Calculated properties

Compound  Symmetry  expt.  Method  Result
Zr$_{2}$FeGe$_{2}$  No. 12  -  r²SCAN  net spin moment 0.0 μ_B/atom
rock-salt PbTe  -  thermal conductivity = 0.022 W/(cm K) (B1)  Boltzmann equation in r²SCAN+rVV10  fraction of the phonon thermal conductivity carried by interband tunneling at room temperature (r2SCAN BTE) 5.00 %; max-to-min anisotropy ratio of the phonon thermal conductivity at room temperature from r²SCAN BTE calculations 1.00; worst-direction phonon thermal conductivity k$_{ph}$ at room temperature (Boltzmann transport, r2SCAN) 1.86 W m⁻¹ K⁻¹; mean relative phonon linewidth at room temperature (BTE, r2SCAN) 4.90 %; average lattice thermal conductivity at room temperature from the Boltzmann transport equation with r2SCAN 1.86 W m⁻¹ K⁻¹